Simulation summary

PBE predicts that the (0001) surface of hcp Ni (P63/mmc) (10.2 Å film) has a density of states within about 0.2 eV of the Fermi level of 2.033 states/eV per atom, a spin polarisation near the Fermi level of -83.02 % and a largest spin moment on one atom of 0.711 μB.
PBE predicts that the (11-20) surface of HfTaN2 (P-6m2, no. 187) (6.1 Å thick film) has a density of states within about 0.2 eV of the Fermi level of 0.433 states/eV per atom.
r²SCAN gives the (110) surface of ZrTiGe2Si2 (F222, no. 22) (11.0 Å thick film) a density of states within about 0.2 eV of the Fermi level of 0.418 states/eV per atom.
LDA (VWN) predicts that a freestanding sheet of 1T-TaS2 (thickness of 3 layers) has a density of states within about 0.2 eV of the Fermi level of 0.493 states/eV per atom.
PBE predicts that the (110) surface of W2Mo (Cmme) (6.4 Å film) has a density of states within about 0.2 eV of the Fermi level of 0.988 states/eV per atom.
PBE gives InGaPSb (R3m, no. 160) a density of states within about 0.2 eV of the Fermi level of 0.153 states/eV per atom and a mean Fermi velocity of 3.629 10⁵ m/s.
rev-vdW-DF2 gives a freestanding sheet of TiOBr (Pmmn, no. 59) (thickness of 2 layers) a density of states within about 0.2 eV of the Fermi level of 0.520 states/eV per atom.
LDA predicts that the (010) surface of α-Ga (7.7 Å thick film) (remark: doubtful) has a density of states within about 0.2 eV of the Fermi level of 0.441 states/eV per atom.
r²SCAN+rVV10 predicts that the (110) surface of TiVCN (P4/mmm, no. 123) (8.3 Å thick film) has a density of states within about 0.2 eV of the Fermi level of 0.591 states/eV per atom.
PBE+D3(BJ) predicts that a sheet of ZrSeTe (P3m1) (4 layers) has a density of states within about 0.2 eV of the Fermi level of 0.254 states/eV per atom.
LDA gives MoWSi4 (Cmmm) (remark: doubtful) a density of states within about 0.2 eV of the Fermi level of 0.085 states/eV per atom.
optB88-vdW predicts that the (010) surface of Si2GeC (Cm, no. 8) (8.6 Å thick film) has a density of states within about 0.2 eV of the Fermi level of 0.142 states/eV per atom.